compound  symmetry  case  functional  calculated bandgap energy [eV]  observed
ZnHgSeTe  R3m, #160  (11-20) surface, t_film = 8.6 Å  GGA-PBEsol  1.14  -
Cd2SSe  P3m1  (11-20) surface, 8.6 Å film  HSE06+D3(BJ)  2.62  -
Hf2SiSn  P2_1/m, #11  (010) surface, t_film = 5.9 Å  GGA-PBE  0.00  -
BaSrTi2O6  Amm2, #38  -  rev-vdW-DF2  1.78  Ba0.5Sr0.5TiO3 (alloy, Pm-3m): optical gap 3.2 eV (film, spin-coated at 8000 rpm on Si(100), annealed 850 C, reflectance Tauc plot)
Li3AgPCl  R3m, #160  (11-20) surface, t_film = 7.1 Å  HSE06@PBE  2.59  -
ThCoSi3  I4mm, #107  (100) surface, t_film = 8.3 Å  GGA-PBEsol  0.00  -
GeSiN2O  -  slab model of the (100) surface, ca. 10 Å thick, in the ordered crystal's own setting, outermost N sites occupied by As  PBE0@PBE  3.06  -
scheelite-type LuVO4  -  -  HSEsol  4.08  LuVO4 (I41/amd): band gap 3.8 eV (single crystal)